Calculated properties

formula & symmetry & case & method & remark & result \\
\hline
reaction Ru(chd)(CO)3* → Ru(chd)(CO)2* + CO* on Al-terminated RuAl(100) precovered with 22.3 Ru per nm² & - & 1.61 nm² cell, chd: 1,3-cyclohexadiene & r²SCAN+rVV10//rev-vdW-DF2 & the same calculation in rev-vdW-DF2 missed its lab check on clean surfaces' barriers; the barrier may be too high, as the path starts above the reactants' lowest state; may include the slab's own magnetism; the search may have missed a lower arrangement of the layer & energy of the activated complex relative to the reactant in the gas phase -5.01 eV \\
wurtzite AlN & P6₃mc & Au_{Al} center, neutral charge state, spin moment 2 μ_B, defect density 1×10²⁰ cm⁻³, within the RTA at 300 K & r²SCAN + T-matrix and Boltzmann transport & this method missed its lab check; leaves out scattering by the defect's spin or reorientation; rough, as its electronic state depends on the k-points & frequency below which phonons contribute 50% of κ_L 7.3 THz; mean free path below which phonons carry 50% of the heat 40 nm \\
cubic Ga₃AlP₄ & P4̄3m & Cd_{Ga} center, chemically ordered alloy & HSE06 hybrid DFT & - & d_min(Cd–P), q = 0 2.48 Å; displacement of Cd from the lattice site in charge state 0 0.05 Å; d_min(Cd–P), q = -1 2.50 Å; displacement of Cd from the lattice site in charge state -1 0.00 Å \\
Ir(111), with a quarter layer of O in fcc hollows (2×2) & - & C atom (bonded to 3 H and C; one of 2 alike) of intact adsorbed SiH3(NEt2), coverage 0.98 per nm² & RPBE ΔSCF on r²SCAN+rVV10 geometries & not checked against measurements; at best metastable, as a reacted form is lower & core-level C 1s binding-energy shift (relative to C bonded to 3 H and C in gaseous SiH3(NEt2), after adding the adsorbate-free surface's work function) -0.75 eV \\
SiH₂I on the Si-terminated CoSi₂(111) surface with a precoverage of 4.0 Cp per nm² & - & slab area 1.49 × 10⁻¹⁴ cm² per cell & rev-vdW-DF2 & the layer has a lower arrangement that the search missed & shortest Si–Co bond length between adsorbate and surface 2.30 Å; shortest silicon-silicon bond from adsorbate to surface 2.65 Å; maximum Si–H bond distance in the adsorbate 1.50 Å; intra-adsorbate Si–I bond length 2.63 Å \\
amorphous SiO₂ with an OH coverage of 4.1 nm⁻² & - & etch step (*O)SiF3 + HF(g) + NH3(g) → *OH + NH3(g) + SiF4(g) (HF breaking the last Si-O back bond, with NH3 as the proton's relay; once the site has reacted with 1 HF), initial bond lengths at one Si site: Si–F 1.56, 1.57, 1.57 Å, Si–O 1.59 Å, cell area 1.45 nm² & r²SCAN+rVV10 & this method missed its lab check on barriers; a barrierless path may exist; a higher saddle may lie on the way; one patch of a glass that a learned potential made; one site of one small amorphous model; the saddle covers only a later part of the step; the surface is metastable, as it has a lower form & activation energy from the adsorbed state 0.54 eV; E_TS − E_separated reactants -1.17 eV \\
isolated Ti adatom on a freestanding 2H-phase WSe₂ monolayer biaxially stretched by 4% & - & - & HSE06 hybrid DFT & a charge is only barely stable; such values missed their lab check & (+2/+1) level relative to the valence band maximum 0.13 eV; (+2/+1) level's depth below the conduction band minimum 1.35 eV; vacuum-referenced (+2/+1) charge transition level -5.46 eV \\
decomposition of surface-bound CH₃CH₂OH to surface-bound CH₃CHOH and H on Ru(0001) with 5.9 coadsorbed CH₃ per nm² & - & slab area 1.02 × 10⁻¹⁴ cm² per cell & RPBE//rev-vdW-DF2 & - & reverse activation barrier from the separately adsorbed products 0.83 eV; energy of the activated complex relative to the reactant in the gas phase 1.47 eV \\
Ga-Zn-O in the amorphous phase (Ga:Zn at. ratio 5:1) & - & metal atom (of those within 4 Å) whose 1s level changes most at an O vacancy (charge +2) & r²SCAN ΔSCF & not checked against measurements; a learned potential made the glass; without the cell's charged background, about 0.2 eV higher per unit of positive charge; most sites include a lasting rearrangement of the glass & mean Zn 2p core-level binding-energy shift over 7 Zn sites (relative to the Zn mean in the defect-free film) 0.42 eV; Zn 2p BE shift vs. the defect-free film's Zn mean (lowest of 7 Zn sites) -0.25 eV; Zn 2p BE shift vs. the defect-free film's Zn mean (highest of 7 sites occupied by Zn) 0.86 eV \\
orthorhombic MgZnO₂ & Pmc2₁ & Ir_{Zn} center, chemically ordered alloy & r2SCAN meta-GGA & - & d_min(Ir–O), q = +3 1.86 Å; displacement of Ir from the lattice site in charge state +3 0.32 Å; d_min(Ir–O), q = +2 1.96 Å; displacement of Ir from the lattice site in charge state +2 0.34 Å; d_min(Ir–O), q = +1 2.06 Å; displacement of Ir from the lattice site in charge state +1 0.28 Å \\
clean aluminum (111) surface & - & ordered monolayer of the phosphonic acid C18H39O3P (R-PO(OH)2 → RPO3H* + ½ H2, R = octadecyl), Γ = 4.15 molecules nm⁻², 2/cell & BEEF-vdW on rev-vdW-DF2 geometries & this kind of calculation missed its lab check; such changes were mostly too negative; a thicker slab binds a little more weakly & coating-induced work function change -1.68 eV \\
amorphous Al2O3 on amorphous InGaZnO4 & - & Al atom (bonded to 5 O at 1.83 to 1.93 Å and 1 F at 2.08 Å; bonded to the added F; 1.2 Å into the amorphous Al2O3 from the interface) at W on Ga's site with added F (charge +2; at the interface) in a stack & HSE06 ΔSCF & atoms' shifts narrowly missed their lab check; one small model of the interface; includes a wider rearrangement of the stack; atoms move off their sites; the frozen core made Al's shifts 12% off in test molecules & Al 2p binding energy shift with respect to the same atom without the defect 0.81 eV \\
initially unpassivated InP(110) with chlorine adsorbed to an areal density of 2.7 atoms/nm² & - & periodic surface cell, 1.47 nm² in area & HSE06//r²SCAN+rVV10 & a rebuilt layer, which a real surface needn't reach; r2SCAN+rVV10 missed its lab check on level shifts & shift of the vacuum level from the unmodified surface, relative to the potential deep in the slab 1.06 eV \\
reactant complex for oxidative addition of PH₃ to Ir(acac)(CO) in the gas phase, giving IrH(acac)(PH₂)(CO) & - & singlet; acac: acetylacetonate & PW6B95-D3(BJ)//ωB97X-D3(BJ) & not checked against measurements & H − H(separated reactants) at 298 K -241.8 kJ/mol \\
clean (0001) surface of hexagonal La₂O₃ & - & O atom (bonded to Mo, and to La of the surface; one of 2 alike) of intact adsorbed MoO2Cl2, coverage 0.83 × 10¹⁴ cm⁻² & PBEsol ΔSCF on r²SCAN+rVV10 geometries & its lab check passed, but had no case like this; a little less sure, as it converged slowly & binding energy E_b of the oxygen 1s level with respect to the vacuum level of the surface without adsorbates (calibrated to one measured line) 535.49 eV \\
Ir at the Σ19 (116)[11̄0] symmetric tilt grain boundary in bcc Mo & - & 0.61 nm² per solute atom & r2SCAN meta-GGA & this method missed its lab check & E_seg at the most favorable segregation site, relative to a substitutional site in bulk Mo (negative if bound) -1.58 eV \\
Si–Si bond cleavage in the silicon cluster model SiH₃-SiH₃ by HF in water & - & 6 additional explicit H₂O, etchant at 1 mol L⁻¹, associative reaction path & ωB97M-V/SMD//B3LYP-D4 & this method missed its lab check & gas-phase electronic contribution to ΔG‡ at 25 °C 75.2 kJ/mol; implicit-solvent correction to the activation free energy at 25 °C -20.2 kJ/mol; ZPE part of the Gibbs barrier (25 °C) -3.5 kJ/mol; thermal enthalpy contribution to the Gibbs free energy of activation at 25 °C 4.5 kJ/mol; activation entropy term −TΔS‡ at 25 °C 38.1 kJ/mol \\
orthorhombic TiSi₂ & Cmcm & suspended (110)-oriented film, 1.82 nm in thickness,, 32 atomic planes, both surfaces truncated at the Si plane 0.40 Å above the next Si plane & PBEsol on rescaled r²SCAN geometries & not checked against measurements & energy per atom relative to the bulk crystal at 0 K (excess atoms referenced to diamond-structure Si) 0.179 eV atom⁻¹; excess energy per unit nominal surface area at 0 K with diamond-structure silicon as the reference for surplus atoms 1.87 J/m2 \\
Ga-Zn-O in the amorphous phase (Ga:Zn at. ratio 1:1) & - & O atom (neighbours Ga at 1.84 Å (which has 4 O), Ga at 1.86 Å (4 O), Ga at 1.94 Å (3 O); 3.18 Å from the defect) at an O vacancy (charge 0; the missing O was bonded to 2 Ga and 1 Zn; nearest metals Zn at 1.6 Å, Ga at 1.6 Å, Ga at 2.7 Å, Zn at 3.7 Å and Ga at 3.7 Å), broadening = 1 eV, energy calibrated to expt. ZnO peak & r²SCAN with half a core hole & not checked against measurements; a learned potential made the glass & absolute height of the 1st of 2 peaks in the oxygen K-edge absorption spectrum 1.24 Mb; oxygen K-edge photoabsorption cross section at peak 2 of 2 0.51 Mb \\
amorphous In-Ga-Zn oxide (In:Ga:Zn = 2:1:2) & - & In atom (bonded to 5 O; 3.11 Å from the defect) at interstitial H (charge +1; as a hydroxyl; nearest metals Zn at 2.5 Å, In at 2.6 Å, In at 2.7 Å, Zn at 2.9 Å and In at 3.1 Å) & r2SCAN meta-GGA & such values missed their lab check, which had only other elements; a learned potential made the glass & C_Q(¹¹⁵In) 156 MHz; electric-field-gradient (EFG) asymmetry η 0.51 \\
Sc/W co-substituted Pca2₁ ZrO₂ (Sc on 6.25% of cation sites, W on 3.12% of cation sites) & - & zero stress, single Zr₂₉Sc₂WO₆₄ SQS, homogeneous polarization switching via Pbcm, O ions crossing the cation planes & r²SCAN+rVV10 & not checked against measurements & energy barrier for polarization reversal 130.0 meV per formula unit; energy difference between the reversed and initial states at fixed dopant positions 1.4 meV per formula unit; spontaneous polarization P_s (half the switched charge along c) 67.4 μC/cm² \\
bare GaAs(110) & - & reaction InMe3 → InMe2* + Me* (dissociative adsorption), 1.35 nm² cell & rev-vdW-DF2//r²SCAN+rVV10 & not checked against measurements & adsorption energy of the reactant before it reacts (negative values mean binding) -0.87 eV; product energy referenced to the separated reactants -1.49 eV \\
HfZrO₄ & Pc & Al_{Hf}-Sc_{Hf} complex, polar orthorhombic phase, Hf and Zr in alternate (001) planes, charge -1, spin 1/2, about C1 symmetry, nucleus: Hf with 7 O at 2.05 to 2.25 Å, 3.65 Å from the atom with the most spin & HSE06 hybrid DFT & this charge is never the stable one & local spin population from Voronoi analysis -0.001 electrons; N_d↑ − N_d↓ in the atom's PAW sphere -0.001 electrons \\
α-CaF₂ & - & Na_{Ca}-O_{F} complex, charge +2, atom: Na with 5 F at 2.12 to 2.56 Å and 1 O at 2.27 Å, part of the defect & PBEsol ΔSCF on r²SCAN geometries & such values missed their lab check, which had only other elements; HSE06 may give another structure & Na 1s core-level binding energy shift relative to substitutional Na on the Ca site in charge state -1 1.49 eV \\